TiMoSi4 (space group F222), (110) surface, 6.0 Å film by LDA → vacuum work function 4.49 eV
TiNb₅CrWC₄ (space group #6) by PBE (remark: doubtful: it includes the strain energy of another functional's geometry) → ΔEf -0.46 eV/atom
MgCdCo₄O₈ (space group #216) by PBEsol+U (remark: doubtful: it includes the strain energy of another functional's geometry) → mixing enthalpy with respect to Fd3̄m CdCo₂O₄ and Fd3̄m MgCo₂O₄ 14.50 meV/atom
hafnium titanate (space group #18), (010) surface plane, 7.6 Å thick film by rSCAN (remark: doubtful: it includes the strain energy of another functional's geometry) → surface energy 1.54 J/m^2
ZrTi2 (space group P-6m2) by r²SCAN → unit cell dimension a 4.733 angstrom, c lattice constant 2.929 angstrom, mass density 5.463 g/cm3, average distance from each atom to its closest neighbor 2.798 angstrom, shortest interatomic distance 2.733 angstrom
MgZn2O3 (space group C2) by PBEsol → volume 11.8 Å^3/atom
GeSb₂Se₂Te₂ (space group #166) by LDA → bulk modulus B0 59 GPa
Au₂CoSn (space group #99) by MS2 (remark: doubtful: the cell isn't fully relaxed) → volume 16.8 Å^3/atom
tantala (space group #65), (110) surface plane, 11.1 Å thick film by r²SCAN → ionization potential 6.81 eV
Hf3TiC4 (space group P4/mmm), (110) surface, 11.4 Å film by PBEsol → average distance from each atom to its closest neighbor 2.207 angstrom, distance between the top and bottom atomic planes of the slab 9.211 angstrom, shortest interatomic distance 2.079 angstrom
Ba₃CaRu₂O₉ (space group #164), neutral Ba vacancy (site 2 of 2), 30 atoms/cell by r²SCAN (remark: doubtful) → DOS within ~0.4 eV of EF 0.520 states/eV per atom
pyrite-type rhodium ditelluride, Te-site I, 1/16 substitution by AM05 → DOS within ~0.4 eV of EF 0.616 states/eV per atom
Ga2SeS (space group P-3m1), neutral Ga vacancy (next to 1 Ga and 3 Se), 32-atom cell by PBE+D3(BJ) → average outward displacement of the defect's nearest neighbors 0.184 angstrom, max. displacement of host atoms 1.288 angstrom
FeVSi2 (space group P21), (001) surface, 9.1 Å film by PBEsol (remark: doubtful) → surface energy 2.89 J/m^2
wurtzite aluminum nitride, (101̄0) surface plane, 16.2 Å thick film by HSE06@PBE → calculated smallest valence-to-conduction band gap at the same k-point 4.118 eV; vs expt.: bulk AlN (2H, P63mc): band gap = 6.2 eV (direct)
WNi (space group P4/mmm), (110) surface, 7.5 Å film by LDA (remark: doubtful: it includes the strain energy of another functional's geometry) → surface energy 3.15 J/m^2
Sn₂GeCSi₈ (space group #8) by PBEsol → ΔEf 0.32 eV/atom
LaRu3Si2 (space group P6/mmm), Sb substituting for Si, 25% Sb by PBEsol (remark: doubtful: the average over energy may be far from the value at the Fermi level itself, and can even change the other way) → DOS within ~0.4 eV of EF 0.819 states/eV per atom
MgSc₂GeO₆ (space group #14), O-site P (site 1 of 3), 1/24 substitution by PBEsol → calculated largest Eg near the Fermi energy 1.913 eV, calculated electronic gap between occupied and empty levels 0.727 eV
PtNiGeSi (space group #25) by PET-OMat-S (machine-learned potential) → bulk modulus B0 149 GPa
Mg3Zn2O5 (space group Immm), (010) surface, 8.6 Å film by r²SCAN → calculated smallest valence-to-conduction band gap at the same k-point 3.108 eV
L10 NiFe (space group P4/mmm), (110) surface, 5.3 Å film by CHGNet 0.3.0 (machine-learned potential) → surface energy 1.50 J/m^2
zirconium germanate (space group #119), (100) surface plane, 5.8 Å thick film by SevenNet-0 (machine-learned potential) → surface energy 0.60 J/m^2
zinc-blende gallium nitride (space group #216), (110) surface plane, 6.4 Å thick film by HSE06@PBE → electron affinity (EA) 3.85 eV; vs expt.: GaN (P63mc): electron affinity = 4.11 eV